[PW91] HfNbC2 in P4/mmm: N(E) within ~0.4 eV of E_F = 0.277 states/eV per atom
[DFT (PBEsol)] LiPt3CdZn3 in P-4m2, neutral V_Zn (next to 4 Cd, 4 Pt and 4 Zn), 32-atom supercell: N(E) within ~0.4 eV of E_F = 0.341 states/eV per atom
[r2SCAN meta-GGA] Pd2AuInSn in P3m1, Cd_Pd (next to 3 Au, 2 In, 3 Pd and 3 Sn), substituted fraction x = 1/12: N(E) within ~0.4 eV of E_F = 0.354 states/eV per atom
[r2SCAN meta-GGA] TiNbAlC in P-6m2, In_Al (next to 6 Al and 6 Ti), doped at 1 in 8, biaxially strained by +0.5% in the (0001) plane: N(E) within ~0.4 eV of E_F = 0.325 states/eV per atom
[DFT-LDA] Cd4S3O in Pm-3m (remark: doubtful): N(E) within ~0.4 eV of E_F = 0.076 states/eV per atom
[r2SCAN meta-GGA] Ag3In in P-3m1, neutral V_Ag (next to 9 Ag and 3 In), 36-atom supercell (remark: doubtful): N(E) within ~0.4 eV of E_F = 0.281 states/eV per atom
[DFT (PBE)] Zr3Si3N8 in R-3m: N(E) within ~0.4 eV of E_F = 0.080 states/eV per atom
[DFT (PBE)] TiVO4 in I-4m2: N(E) within ~0.4 eV of E_F = 0.431 states/eV per atom, DOS spin polarization near E_F = 91.43 %, maximum atom-resolved spin moment = 0.925 μ_B
[r2SCAN meta-GGA] Hf2Mo2C3 in R3m: N(E) within ~0.4 eV of E_F = 0.419 states/eV per atom
[DFT-LDA] ordered MoS0.25Se0.25Te1.5 in Pm: N(E) within ~0.4 eV of E_F = 0.366 states/eV per atom
[DFT (PBE)] Co3PdSi4 in R3 (remark: doubtful): N(E) within ~0.4 eV of E_F = 0.359 states/eV per atom
[DFT (PBEsol)] IrPt in R-3m: N(E) within ~0.4 eV of E_F = 1.292 states/eV per atom
[DFT-LDA] HfN in Fm-3m: N(E) within ~0.4 eV of E_F = 0.279 states/eV per atom
[r2SCAN+rVV10] HfTaTe4 in P2/m, Bi_Te (next to 2 Hf and 1 Ta), substituted fraction x = 1/16 (remark: doubtful: the cells may differ in a second way, such as a distortion that only some of them made, so their differences needn't come from the stated change): N(E) within ~0.4 eV of E_F = 0.413 states/eV per atom
[vdW-DF] diiron phosphide (Fe2P) in P4/nmm, Mn_Fe (13-fold site), doped with 12.5% manganese: N(E) within ~0.4 eV of E_F = 0.953 states/eV per atom, DOS spin polarization near E_F = -57.05 %, total spin moment m_s of the cell = 12.33 μ_B, maximum atom-resolved spin moment = 2.604 μ_B
[DFT (PBEsol)] Au5CuSn6 in C2/m, Ag_Au (site 1 of 3), substituted fraction x = 1/15: N(E) within ~0.4 eV of E_F = 0.398 states/eV per atom